DFT results

Formula & Case & Method & Remark & Lattice thermal conductivity perpendicular to the c axis at 300 K [W/mK] & Lattice thermal conductivity along the c axis at 300 K [W/mK] \\
\hline
4H-SiC & zinc dopant on a carbon site (Zn_C), 4H polytype, hexagonal (h) C site, charge +1, 3 unpaired electrons, no free-carrier scattering, 1e20 defects/cm³ & r2SCAN + T-matrix and Boltzmann transport & this method missed its lab check on dopants that give free carriers; the defect's scattering is probably a little low; leaves out scattering by the defect's spin or reorientation & 177 & 156 \\